Within r2SCAN meta-GGA, SrCaSc$_{2}$O$_{5}$ (space group P4/mmm) is found to have a ΔH$_{f}$ of -3.33 eV atom⁻¹.
La$_{2}$Pd$_{3}$Pb$_{5}$ (space group Cmc2$_{1}$) was studied in r2SCAN meta-GGA, where its mass per unit volume equals 10.83 g/cc, its energy relative to competing phases equals -5 meV per atom, its cohesive energy equals 4.04 eV atom⁻¹ and its density of states at the Fermi level equals 0.46 per eV per atom.
Fe$_{3}$H$_{2}$ (space group P-31c) was studied in r2SCAN meta-GGA, where its net spin moment equals 1.58 μ_B/atom.
In$_{2}$MoO$_{5}$ (space group P2$_{1}$/c) was studied in r2SCAN meta-GGA, where its net spin moment equals 0.00 μ_B/atom.
cobalt monoboride (CoB) (space group Pnma) (double counting: fixed, bands: r2scan, kelvin: 600) was studied in r2SCAN+DMFT at 600 K with a fixed double counting, where its relative DMFT spectral weight of the magnetic ions at the poorer gap edge (taken as 0 for no gap or a gap set by a wide band) equals 0.00 %.
Within r2SCAN+rVV10, Cd$_{4}$As$_{2}$IF (space group I-42m) is found to have a mass per unit volume of 5.76 g/cc, an energy relative to competing phases of 111 meV per atom and a cohesive energy of 2.32 eV atom⁻¹.
MgZnBe4N4 (space group R3m) was studied in r2SCAN meta-GGA, where its shear modulus equals 130 GPa and its modulus of elasticity equals 320 GPa.
Within r2SCAN+rVV10, SrCuScSe$_{3}$ (space group Cmcm) is found to have a net spin moment of 0.00 μ_B/atom.